Formula & Symmetry & Method & Calculated gap between filled and empty bands at the mesh's k-points, which can be wider than the band gap (0 if under 0.1 eV) [eV] \\
\hline
Rb$_{2}$Mn$_{2}$Ge$_{2}$O$_{7}$ & P$\bar{3}$1m & PBE+U & 2.04 \\